Crystal; System; Functional; Remark; Energy change on moving the solute from a substitutional site in bulk Al to the segregation site [eV]
Hg solute atom in the Σ9 (221)/[11̄0] symmetric tilt GB of face-centred cubic Al; solute replacing Al at 3.9 Å from the GB plane, coverage of 1 atom per 0.96 nm²; r2SCAN meta-GGA; this method missed its lab check; -0.07
interfacial Si in the Al(111)/Ti-TiN(111) coincidence interface (Ti-terminated TiN); Al-site substitutional solute 3.6 Å off the interface plane, 1 solute per 0.90 nm², 13:12 surface-cell ratio, 16.1° in-plane rotation, TiN under -1.7% and -1.7% strain; r2SCAN meta-GGA; "not checked against measurements; an idealized interface, with no sites tried inside the TiN"; -0.32